When the reaction SiH2F* → SiH2* + F* on Co/Si-terminated CoSi(100) is calculated with harmonic transition-state theory on optB88-vdW//rev-vdW-DF2 (remark: the same calculation in rev-vdW-DF2 missed its lab check on barriers), the log10(k_f/s⁻¹) at 200 °C is 7.4, the log10(k_f/s⁻¹) at 300 °C is 8.3, the log10(k_f/s⁻¹) at 400 °C is 8.9 and the log10(k_rev/s⁻¹) at 300 °C, per site at unit coverages is 10.9.
We ran r²SCAN on cubic GaAs [F-43m] (under equibiaxial tensile strain in the (100) plane, relaxed along the normal) and found that its length of the most stretched Ga–As bond at 21.1% biaxial strain is 2.650 Å, its length of the most stretched Ga–As bond at 22% biaxial strain is 2.655 Å, its length of the most stretched Ga–As bond at 22.5% biaxial strain is 2.657 Å and its length of the most stretched Ga–As bond at 23% biaxial strain is 2.644 Å.